Simulation summary

With rev-vdW-DF2, we obtain for CoCp(CO)2 adsorbed on Ru(0001), with a quarter layer of O in hcp hollows (2×2) (coverage 0.99 per nm², intact) a shortest bond from adsorbate Co to surface Ru of 2.61 Å.